an In vacancy near the interface of Al2O3 on In-terminated InP(001), 1.2 Å into the InP from interface 1, the upper cation-terminated (001) face of InP against Al2O3, at a site bonded to 2 O + 2 P by DFT (r2SCAN) (remark: one site in one model; shallow levels aren't counted; the defect moves or rebonds away from this site; includes a wider rearrangement of the stack; a charge may be bound only by the small cell) => q(E_F = E_VBM), InP 3 e, most stable defect charge when the Fermi energy is at the bottom of the InP conduction band -1 e
amorphous InZnO_x (In/Zn = 2/1), In atom (bonded to 6 O at 2.17 to 2.42 Å), sample 7, generated by quenching, no defect introduced by DFT (r2SCAN) (remark: such values missed their lab check, which had only other elements; a learned potential made the glass) => ¹¹⁵In NQCC (C_Q) -155 MHz, quadrupolar asymmetry parameter η_Q 0.69
reaction MoCp(CO)2(NO)* → MoCp(CO)(NO)* + CO* on Mo(321) precovered with 10.8 NH per nm², slab cell with a surface area of 1.67 nm² by harmonic transition-state theory on RPBE//rev-vdW-DF2 (remark: the surface itself rearranges; an adsorbed state may be short-lived; it may split as it lands; the saddle has no imaginary mode on a rigid slab; an earlier saddle may be higher; may be too fast, as any rise to the separated fragments isn't counted) => base-10 logarithm of the forward reaction rate constant in s⁻¹ at 200 °C -5.0, base-10 logarithm of the forward reaction rate constant in s⁻¹ at 300 °C -2.4, base-10 logarithm of the forward reaction rate constant in s⁻¹ at 400 °C -0.5
(101) surface of α-cristobalite SiO2 with OCH3 at a coverage of 4.9 nm⁻², O atom (in OH; bonded to H, and to C of the surface; accepting an H bond from O, donating an H bond to O) of reacted H2O (split into CH4O (with CH3 from the slab, with no bond to the surface) and H (on O)), adsorbed at a surface density of 0.61 × 10¹⁴ per cm² by HSE06 ΔSCF on r2SCAN+rVV10 geometries (remark: not checked against measurements; other products may be lower) => O 1s chemical shift referenced to the oxygen atom bonded to 2 H in the free H2O molecule -2.22 eV
TiSi2 (titanium disilicide) (space group #70), one added atom of niobium, Ti-site kick-out, with the displaced Ti kept in the cell by DFT (r2SCAN) => QTAIM atomic charge q(Nb) 0.87 e, local magnetic moment on Nb 0 μB, defect relaxation volume 24.4 Å^3, shortest niobium-silicon distance 2.57 angstrom, shortest niobium-titanium distance 3.19 angstrom
Al-P co-doped m-Hf0.5Zr0.5O2 (P21/c), 6.25 cat% Al and 6.25 cat% P, fully relaxed Hf14Zr14Al2P2O64 supercell, one special quasi-random structure by r2SCAN+rVV10 (remark: not checked against measurements; a more distorted form of the stress-free monoclinic phase is lower) => orientationally averaged ε_∞ 4.49
dissociation of adsorbed CH3OH into adsorbed CH2OH and H on Rh(211) at an EtCp precoverage of 1.7 nm⁻², slab cell with a surface area of 1.78 nm² by r2SCAN+rVV10//rev-vdW-DF2 (remark: not checked against measurements; the slab's lower magnetic state isn't used) => Δ_rE for separately adsorbed species -0.37 eV
amorphous In-Ga-Zn oxide (In:Ga:Zn = 3:1:1), In atom (neighbours O at 2.09, 2.09, 2.10, 2.16 and 2.21 Å; nearest metal Zn at 3.09 Å; 4.26 Å from the defect) at an O vacancy with one H 3.0 Å away (charge 0; as H on metal; the missing O was bonded to 2 In, 1 Ga and 1 Zn; the metals nearest to the vacant site are In at 2.0 Å, In at 2.1 Å, In at 2.5 Å, Zn at 2.6 Å and Ga at 3.2 Å) by LAK on r2SCAN geometries (remark: a learned potential made the glass; this form is never the stable one in HSE06) => s-orbital spin population in the atom's PAW sphere 0.001 electrons, p-projected spin density integrated over the atomic PAW sphere 0.001 electrons, d spin density integrated over the atom's PAW sphere 0.000 electrons